When the reaction Cl* + H* → HCl(g) (recombinative desorption) at neighbouring atoms of two dimers in one row (Si-Cl and Si-H) on otherwise H-covered Si0.75Ge0.25(001)-2×1 (2.41 nm² cell) is calculated with rev-vdW-DF2//r2SCAN+rVV10 (remark: not checked against measurements; one random arrangement of the alloy), the reaction energy ΔEr to the isolated products is 3.11 eV, the reaction energy, final state = products on the surface before desorption is 2.86 eV and the E_des of the gaseous product is 0.25 eV.

When breakdown of Co(CO)3(NO) already adsorbed on cobalt (0001) into Co(CO)2(NO)* and CO* is calculated with harmonic transition-state theory on rev-vdW-DF2 (remark: this method missed its lab check on barriers; it probably has a faster way to split; no saddle, as the path falls straight to the products), the log10 of the reverse rate constant in s⁻¹ at 300 °C, per site at unit coverages is 7.9 and the log10 γ at 300 °C, γ = reaction probability per gas-surface collision is 0.0.

When N2H4(ads) → NH2NH(ads) + H(ads) on the Mo(321) surface is calculated with r2SCAN+rVV10//rev-vdW-DF2 (remark: not checked against measurements), the ΔE of reaction with adsorbates at infinite separation is -1.24 eV.

When R3m-phase InGaZnO4 doped on the In site at Si/(Si + In) = 25 at.% (3.1×10²¹ Si atoms/cm³) (periodically doped crystal, Ga and Zn segregated by layer, neutral dopants, cell held at the pristine r2SCAN size and shape, no spin-orbit interaction) is calculated with r²SCAN (remark: not checked against measurements), the rigid-band Fermi level above the CBM of the pristine host at the same electron density is 1.979 eV and the electronic density of states at EF from the undoped band structure, rigidly filled with the same number of conduction electrons is 3.4e+21 per eV per cm³.

When the antiphase boundary on (110) in InAs (F-43m) (after sliding sideways from the ideal structure) is calculated with HSE06 on r2SCAN geometries (remark: not checked against measurements; the cell has little or no gap), the fault energy per unit area is 434 mJ/m².

We ran CCSD(T)//ωB97X-D3(BJ) on gaseous TiF(NH3) (name: amminefluorotitanium) (remark: not checked against measurements; spin-contaminated) and found that its vertical electron detachment energy of the anion is 0.66 eV.

When dissociative ionization of gaseous Ir(OH)3 by electron impact to give Ir(OH)2 + OH⁺ + 2 e⁻ is calculated with PBE0-D3(BJ)//ωB97X-D3(BJ) (remark: not checked against measurements; a ground state's spin is unsure), the reaction threshold energy from thermochemistry at 0 K is 16.20 eV.

When the gas-phase ion-pair formation e⁻ + Y(MeCp) → Y⁺ + MeCp⁻ + e⁻ is calculated with r2SCAN-D4//ωB97X-D3(BJ) (remark: not checked against measurements; a ground state's spin is unsure), the reaction threshold energy from thermochemistry at 0 K is 8.26 eV.

We ran RPBE + transition-state theory with r2SCAN vibrations on nickel monoaluminide (No. 221) (Al-rich by 0.2 at.%) (remark: the same calculation in r2SCAN missed its lab check on diffusion in compounds; a lower path may exist) and found that its diffusion activation energy Q of Al for net transport, not tracer diffusion, at 300 °C is 2.94 eV, its log₁₀(D / cm² s⁻¹) for net Al transport at 100 °C (non-tracer) is -41.1, its log₁₀(D / cm² s⁻¹) for net Al transport at 300 °C (non-tracer) is -27.2 and its log₁₀(D / cm² s⁻¹) for net Al transport at 400 °C (non-tracer) is -23.4.

When cyclo[CH(SiCl3)CHCHCHCH]* on Si-terminated hexagonal MoSi2(10-11) is calculated with detailed balance with unit sticking on r2SCAN+rVV10//rev-vdW-DF2 (remark: the same calculation in rev-vdW-DF2 missed its lab check on binding energies), the log10 of the desorption rate constant in s⁻¹ at 200 °C is 2.9, the log10 of the desorption rate constant in s⁻¹ at 300 °C is 5.6 and the log10 of the desorption rate constant in s⁻¹ at 400 °C is 7.5.

When isopropoxodimethylaluminium adsorbed on a full inhibitor layer of (dimethylamino)trimethylsilane (bound by SiMe3(NMe2) + H* → SiC3H9* + C2H7N; 2.7 per nm²), less one molecule per cell, on amorphous Al2O3 surface with an OH density of 7.2 nm⁻² (1.11 nm² of surface per supercell) is calculated with HSE06-D3(BJ)//r2SCAN+rVV10 (remark: not checked against measurements; one patch of a glass that a learned potential made; the slab has a lower form), the molecular adsorption energy (negative if bound) is -2.41 eV.

We ran LAK ΔSCF on r2SCAN geometries on an O atom (neighbours Ga at 1.88 Å (which has 5 O), Ga at 1.91 Å (5 O), Ga at 1.99 Å (5 O)) in non-crystalline Ga2O3 (quenched structure 1, no defects) (remark: not checked against measurements; a learned potential made the glass) and found that its EB(O 1s) − ⟨EB(O 1s, defect-free film)⟩ is -0.91 eV.